[HSE06 (relaxed in HSE06)] Cl_O defect in a-In-Ga-Zn-O with a cation ratio of In:Ga:Zn = 4:1:1, parent site O, CN = 4: Zn (2.02 Å), In (2.16, 2.16, 2.39 Å) (remark: a learned potential made the glass; not checked against measurements; one site in one model): Fermi level, counted upwards from the conduction band minimum, at which the ion takes two electrons and parts into a neutral O vacancy and a distant ion (charge +1) = 0.66 eV
[r2SCAN+rVV10] hydroxylated α-Al2O3 (0001) with a bridging OH density of 15.3 nm⁻², reaction O-H* + O-Sn(OH)3* → (O)2Sn(OH)2* + H2O (condensation; following O-H* + SnCl4 → O-SnCl3* + HCl and then O-SnCl3* + H2O → O-SnCl2(OH)* + HCl and then O-SnCl2(OH)* + H2O → O-SnCl(OH)2* + HCl and then O-SnCl(OH)2* + H2O → O-Sn(OH)3* + HCl; the grafted Sn is bonded to one O and two OH of the surface), cell area 1.37 nm² (remark: not checked against measurements): reaction energy (to the separated products) = 1.56 eV, reaction energy (to the separated products, at the best site found) = 1.15 eV, reaction energy (to the adsorbed products, before desorption) = 0.41 eV, desorption energy of the gaseous product = 1.15 eV
[HSE06] beta-Ga2O3 (space group C2/m), Rh on Ga's site, charge +1, spin 1/2, on the Ga site with 6 O at a mean 2.00 Å, about Cs symmetry, nucleus: Ga with 6 O at 1.92 to 2.13 Å, 3.12 Å from the atom with the most spin, mean of 2 alike (remark: the isotropic part lacks core polarization): isotropic ⁶⁹Ga hyperfine coupling a = 12.0 MHz, axial ⁶⁹Ga hyperfine coupling b (A∥ = a + 2b) = 1.10 MHz
[PW6B95-D3(BJ)//ωB97X-D3(BJ)] an intermediate of the gas-phase ligand exchange WOF4 + Ga(CH3)3 → WO(CH3)F3 + Ga(CH3)2F, singlet, with both the old and the new bonds, off the path (remark: not checked against measurements): enthalpy at 298 K relative to the separated reactants = -34.6 kJ/mol
[optB88-vdW//rev-vdW-DF2] the reaction AlF2I* → AlFI* + F* on Al-terminated D023-ZrAl3(110) (remark: the same calculation in rev-vdW-DF2 missed its lab check): activation barrier from the adsorbed reactant = 0.51 eV, energy of the transition state relative to the gas-phase reactant = -1.93 eV
[binary-encounter-Bethe (BEB) theory on G0W0 levels//ωB97X-D3(BJ)] gaseous Ru(CO)3, name: tricarbonylruthenium (remark: not checked against measurements): total electron-impact ionization cross section at 8 eV = 0.0238 Å², total electron-impact ionization cross section at 10 eV = 0.654 Å², total electron-impact ionization cross section at 12 eV = 1.61 Å², total electron-impact ionization cross section at 15 eV = 2.88 Å², total electron-impact ionization cross section at 20 eV = 5.77 Å², total electron-impact ionization cross section at 30 eV = 10.3 Å²
[r2SCAN on r2SCAN+rVV10 geometries] bare TiN(100), C atom (in C4H10Ga; bonded to 3 H and C; one of 2 alike) of the adsorbed product of the step GaEt3 → GaEt2* + Et*, coverage 0.86 per nm² (remark: the product may have lower forms; the hole is probably overscreened in this small cell; a charge-transfer final state, so the main line may lie higher): Bader charge of C (with the core hole, counting its charge) = -1.08 e, adsorbate's gain of Bader electrons with the core hole (which overstates the charge transfer) = 0.67
[r²SCAN] amorphous In-Ga-Zn-O (In:Ga:Zn = 1:4:1), O atom (bonded to 1 In, 2 Ga and 1 Zn; 2.59 Å from the defect) at an O vacancy (charge 0; the missing O was bonded to 1 In, 2 Ga and 1 Zn; nearest metals Ga at 1.5 Å, Zn at 1.7 Å, Ga at 2.3 Å, In at 2.3 Å and Ga at 3.5 Å) (remark: not checked against measurements; a learned potential made the glass; with the core hole its sign may differ): initial-state O 1s binding-energy shift (relative to its element's mean in the defect-free film) = 0.48 eV, initial-state O 1s binding-energy shift (relative to the same atom without the defect) = 0.00 eV
[HISS] 4H-SiC (space group P63mc), Si on C's site next to interstitial F, on the hexagonal site of C, net spin 0 μB at charge +1 and 1 μB at charge 0, in a metastable form at charge +1 (remark: one charge is never the lowest (negative U); one vibration describes it poorly; such barriers missed their lab check, and real ones can be far lower): classical capture barrier from the configuration-coordinate curves (hole capture at charge 0) = 0.27 eV
[PBEsol ΔSCF on r2SCAN+rVV10 geometries] α-cristobalite SiO2(101) with 4.9 single silanols per nm², Sb atom (in C2H7NOSb; bonded to O and N, and to O of the surface) of the adsorbed product of the step O-Sb(NMe2)2* + H2O → O-Sb(NMe2)(OH)* + HNMe2 (earlier: Sb(NMe2)3 binds at O-H and loses NMe2 as HNMe2), coverage 0.61 per nm² (remark: not checked against measurements; the product may have lower forms; less sure, as electrons probably drifted into a level that the hole pulls down): core-level Sb 3d5/2 binding-energy shift (relative to Sb bonded to 3 N in gaseous Sb(NMe2)3) = 1.82 eV
[ωB97X-D3(BJ)] reactant complex (RC) of the protolysis WBr5(g) + H2O2(g) → W(OOH)Br4(g) + HBr(g), doublet state: entropy at 298 K and 1 bar relative to the separated reactants = -164.9 J/(mol K), total Hirshfeld charge on the first reactant's atoms = -0.13 e, net spin population on the first reactant's atoms = 1.00
[LAK on r2SCAN geometries] amorphous gallium zinc oxide with an atomic Ga:Zn ratio of 1:1, O atom (bonded to 2 Ga and 2 Zn at 1.85 to 2.15 Å) (the lower in coupling of 2 such), sample 3, generated by quenching, no defect introduced (remark: such values missed their lab check; a learned potential made the glass): quadrupole coupling C_Q of ¹⁷O = -2.59 MHz
[r2SCAN ΔSCF] zincblende InP, C_P-Se_P pair, charge 0, atom: C with 4 In at 2.20 to 2.24 Å, part of the defect (remark: such values missed their lab check; one k-point can split like atoms by about 0.3 eV): core-level C 1s binding-energy shift (relative to C on P's site at charge -1) = 0.30 eV, initial-state part of the C 1s shift (relative to C on P's site at charge -1) = 0.29 eV, final-state (screening) part of the C 1s shift (relative to C on P's site at charge -1) = 0.01 eV
[transition-state theory on RPBE with r2SCAN+rVV10's prefactor] single Sn adatom on the Pt(111) surface (remark: the same calculation in r2SCAN+rVV10 missed its lab check on barriers): rate per path of hopping in the easiest direction (25 °C) = 3.4e+09 s⁻¹, rate per path of hopping in the easiest direction (100 °C) = 1.2e+10 s⁻¹, rate per path of hopping in the easiest direction (250 °C) = 5e+10 s⁻¹
[r2SCAN ΔSCF on HSE06 geometries] HfO2/SiO2 bilayer on (001) silicon, Hf atom (bonded to 7 O at 1.95 to 2.48 Å; 2.5 Å from the defect's centre; 4.7 Å into the amorphous HfO2 from the SiO2/HfO2 interface nearest the channel's upper face) at an O vacancy (charge +2; 4.5 Å into the amorphous HfO2 from the SiO2/HfO2 interface nearest the channel's upper face) in a stack (remark: atoms' shifts narrowly missed their lab check; one small model of the interface; includes a wider rearrangement of the stack; without the defect, a final state kept from drawing electrons into an empty level; a final state kept from drawing electrons into an empty level; the frozen core made Hf's shifts 21% too large in test molecules): core-level Hf 4f binding-energy shift (relative to the same atom without the defect) = -0.27 eV
[rev-vdW-DF2//r2SCAN+rVV10] initially bare rutile GeO2(110), after replacing 2.8 O per nm² by 2 Br each, reaction O(surface) + 2 HBr(g) → 2 Br(surface) + H2O(g), 1.07 nm² cell (remark: not checked against measurements; sensitive to the slab's thickness): mean reaction energy (from zero up to this coverage) = -0.94 eV, mean reaction energy (from 1.9 per nm² up to this coverage) = -0.53 eV